Simulation summary

Compound & Method & Remark & Bond dissociation enthalpy at 298 K [kJ/mol] & Reaction entropy at 298 K and 1 bar [J/(mol K)] \\
\hline
gas-phase reaction Zr(NMe2)3(SMe) → Zr(NMe2)3 + SMe & PBE0-D3(BJ) & not checked against measurements & 363.2 & 158 \\